the gas-phase reaction Sc(OEt)3 → ScH(OEt)2 + MeCHO by transition-state theory on PBE0-D3(BJ) (remark: not checked against measurements; the saddle lies below the separated products) → lg(k∞/s⁻¹) at T = 200 °C -9.4, lg(k∞/s⁻¹) at T = 300 °C -4.5, lg(k∞/s⁻¹) at T = 400 °C -1.2